Calculations on B<sub>2</sub>AsSb [P-4m2] ((001)-plane biaxial strain: +1%) with WC (remark: without LO-TO splitting) yield a top zone-centre optical mode of 661 cm^-1. With LDA, we obtain for LiGaO<sub>2</sub> [Pna2<sub>1</sub>] an energy difference ΔE with respect to the R-3m phase of -13.45 meV per atom. With r2SCAN, we obtain for B3N2Sb [P63/mmc] (remark: doubtful: it includes the strain energy of another functional's geometry) an enthalpy of formation of 1.48 eV per atom. With SevenNet-0 (machine-learned potential), we obtain for LaYO<sub>2</sub>F<sub>2</sub> [R3m] an atomic volume of 14.9 Å³/atom. Calculations on Cu2NiO3 [P42/mmc] with PET-MAD-S 1.6 (machine-learned potential) yield a G<sub>Hill</sub> of 34.68 GPa, an aggregate Young's modulus Y (VRH) of 97.40 GPa, an elastic stiffness coefficient c<sub>11</sub> of 242.8 GPa, an elastic stiffness coefficient c<sub>12</sub> of 78.70 GPa, an elastic stiffness coefficient c<sub>13</sub> of 140.6 GPa and an elastic stiffness coefficient c<sub>33</sub> of 410.5 GPa. With Stillinger-Weber (force field), we obtain for S1 Se2 Te1 Zn4 [Pm, #6] an atomic volume of 23.6 Å³/atom. Measurements on AlAs (F-43m) find a = 5.661 Å (zincblende, 298 K) and a density of 3.7 g/cm³. With r2SCAN, we obtain for zinc-blende AlAs [F-43m] a unit cell dimension a of 5.676 angstrom, a density ρ of 3.701 g/cc, a mean NN distance of 2.458 angstrom, a shortest Al–neighbor distance in the first coordination shell of 2.458 angstrom and a maximum first-shell bond length around aluminum of 2.458 angstrom. With PET-OMat-S (machine-learned potential), we obtain for VNbCSi [R3m] ((0001)-plane biaxial strain: -1%) an atomic volume of 12.9 Å³/atom. With rVV10, we obtain for SnGeS2 [P4mm] an effective mass of electrons of 0.28 m0. Calculations on GeSc<sub>2</sub>Se<sub>2</sub>Te<sub>2</sub> [I-4m2] ((001)-plane biaxial strain: -1.2%) with r2SCAN yield an effective mass of electrons of 0.47 m0. With SCAN, we obtain for PbAl2HfO6 [P4/mmm] an effective mass of electrons of 0.52 m0. Calculations on Ti<sub>4</sub>HfCN<sub>4</sub> [R3m] with PET-OMat-S (machine-learned potential) yield an atomic volume of 10.2 Å³/atom. Calculations on 1T-NbTe<sub>2</sub> [P-3m1] (shear strain of +3.38% between the [1-100] and [0001] directions) with r2SCAN yield a density of states N(E) averaged over approximately E<sub>F</sub> ± 0.2 eV of 0.606 states/eV per atom and an average electron speed at the Fermi level of 4.864 10⁵ m/s. With PBEsol, we obtain for GaAlBN3 [P3m1] (at 6 GPa) an effective mass of electrons of 0.39 m0. Calculations on MoMnZnAl9 [P-6m2] with PBEsol yield a magnetic moment of 0.11 μB per atom. Calculations on Cd<sub>3</sub>AsBi [Cmme] with AM05 (remark: doubtful: it relaxed to a cell whose proportions differ from the given one's by over 8%) yield a calculated bandgap of 0.00 eV.